Holes in Zn4InGaO7 (P63/mmc) was studied in r2SCAN + SOC, where its Seebeck coefficient at 600 K (doping 1e+18 per cm³) equals 740 μV/K, its Seebeck coefficient at 600 K (doping 1e+19 per cm³) equals 541 μV/K, its Seebeck coefficient at 600 K (doping 1e+20 per cm³) equals 343 μV/K and its Seebeck coefficient at 600 K (doping 1e+21 per cm³) equals 148 μV/K. Within r2SCAN meta-GGA, Tl2TiO3 (Pnma) (at 300 K) is found to have a cubic forces at classical thermal displacements percent of harmonic of 18, a four phonon percent of heat carrying phonons scattering of 20 and a tunnelling percent of conductivity of 25.